## Ag at the Σ17 (530)/[001] STGB of body-centered cubic Mo, site of lowest segregation energy, one solute atom per 0.87 nm²
DFT (r2SCAN) results
smallest Ag-Mo spacing around the Ag solute: 2.74 Å
Bader charge on the Ag solute atom: -0.54 e
V_Voronoi of the Ag solute: 17.8 Å3